Calculated properties

Task: estimate the r2SCAN meta-GGA result for tetragonal AgLiS in #129.
Answer: magnetization M 0.00 Bohr magnetons per atom

Q: What does HSE06 hybrid DFT give for trigonal TaRhBa$_{2}$Se$_{6}$ in #164?
A: The calculated band gap is 0.97 eV.

Q: What does r2SCAN meta-GGA give for tetragonal TlPtGd$_{2}$ in #123?
A: The magnetization M is 2.77 Bohr magnetons per atom.

Q: What does r²SCAN+rVV10 give for Na2Sc2Sb2O in I4/mmm?
A: The formation energy per atom is -1.38 eV per atom.